## La8Bi4AsTe3 (R-3m, #166)
r²SCAN+rVV10 results
mean interband ε2 from 800 to 2500 nm: 1.8

## LaAuGa3 (I-4m2, #119)
r2SCAN meta-GGA results
mean interband ε2 from 800 to 2500 nm: 34

## Hf2ZrRhAu2Al3 (Amm2, #38)
r2SCAN meta-GGA results
mean interband ε2 from 800 to 2500 nm: 31

## ThPaNi2As2 (P-3m1, #164)
r2SCAN meta-GGA results
mean interband ε2 from 800 to 2500 nm: 20

## Cu3Se8 (R-3, #148)
r2SCAN meta-GGA results
mean interband ε2 from 800 to 2500 nm: 16

## Sc2Rh12P7 (P-6, #174)
r2SCAN meta-GGA results
mean interband ε2 from 800 to 2500 nm: 26

## V4Cr5Al (P4/mmm, #123)
r2SCAN meta-GGA results
mean interband ε2 from 800 to 2500 nm: 21

## La3Pt2Zn2Ge4 (Immm, #71)
r2SCAN meta-GGA results
mean interband ε2 from 800 to 2500 nm: 25

## Th2Ru2Tl (Cmmm)
r2SCAN meta-GGA results
mean interband ε2 from 800 to 2500 nm: 33

## BaCuAl2 (R-3m, #166)
r2SCAN meta-GGA results
mean interband ε2 from 800 to 2500 nm: 16

## Y3Zn2Al (P-3m1, #164)
r2SCAN meta-GGA results
mean interband ε2 from 800 to 2500 nm: 16

## Au13Zn3 (P4mm, #99)
r2SCAN meta-GGA results
mean interband ε2 from 800 to 2500 nm: 49

## hexagonal divanadium nitride
r2SCAN meta-GGA results
mean interband ε2 from 800 to 2500 nm: 45

## Y2Pd15Ag2 (R-3m)
r2SCAN meta-GGA results
mean interband ε2 from 800 to 2500 nm: 44

## Ba2In3Sn (Cm)
r2SCAN meta-GGA results
mean interband ε2 from 800 to 2500 nm: 25

## LaNi4Sn2 (I4/mcm, #140)
r2SCAN meta-GGA results
mean interband ε2 from 800 to 2500 nm: 31

## CoNi2Pt (P4/mmm, #123)
r2SCAN meta-GGA results
mean interband ε2 from 800 to 2500 nm: 36

## Rh2TiIn (P4/mmm)
r2SCAN meta-GGA results
mean interband ε2 from 800 to 2500 nm: 21

## Pt5Zn2Ga (Pbam)
r2SCAN meta-GGA results
mean interband ε2 from 800 to 2500 nm: 44

## ZrCuSiP (P4/nmm, #129)
r2SCAN meta-GGA results
mean interband ε2 from 800 to 2500 nm: 26

## Pd5Cu4Ag (P4/mmm, #123)
r2SCAN meta-GGA results
mean interband ε2 from 800 to 2500 nm: 25

## Pt5Zn4In (P4/mmm)
r2SCAN meta-GGA results
mean interband ε2 from 800 to 2500 nm: 21

## Pt4AlSi (P4/mmm, #123)
r2SCAN meta-GGA results
mean interband ε2 from 800 to 2500 nm: 30

## MgRuSi2 (Cmcm, #63)
r2SCAN meta-GGA results
mean interband ε2 from 800 to 2500 nm: 27